magnesium metasilicate (R-3, #148), treated as non-magnetic
functional: r²SCAN
theoretical smallest direct gap: 5.01 eV
lab value: MgSiO3 (enstatite, Pbca): band gap 8.8 eV (300 K, normal-incidence specular reflectance)

CuNiO2 (C2/m)
functional: r2SCAN+U
theoretical smallest direct gap: 1.58 eV

Y2VMoO6 (P2_1/c, #14)
functional: HSE
theoretical smallest direct gap: 2.14 eV
density: 6.01 g/cm^3

Si3B2N6 (R-3c, #167)
functional: HSE
theoretical smallest direct gap: 2.75 eV

NaTaWN4 (Pnma, #62)
functional: r²SCAN
theoretical smallest direct gap: 1.23 eV

monoclinic gallium sesquiselenide
functional: r2SCANh
theoretical smallest direct gap: 2.21 eV
theoretical electronic band gap Eg with SOC included: 2.16 eV
density: 4.98 g/cm^3
E_compound − E_competing phases: -22 meV atom⁻¹
lab value: band gap 1.98 eV (β, 300 K, electrical), band gap 1.98 eV (β, 300 K, indirect, optical absorption)

K3LiMg2Mn2Zn7P8Te (Cm, #8)
functional: HSE
theoretical smallest direct gap: 1.69 eV

BiOsWO7 (P21)
functional: HSE
theoretical smallest direct gap: 1.79 eV
density: 8.21 g/cm^3
E_compound − E_competing phases: 172 meV atom⁻¹